Simulation summary

Crystal & Symmetry & Theory & Near-Fermi-level density of states (DOS, window half-width ≈ 0.4 eV) [states/eV per atom] \\
\hline
TiZrSi$_{4}$ & No. 13 & DFT (PBEsol) & 0.360 \\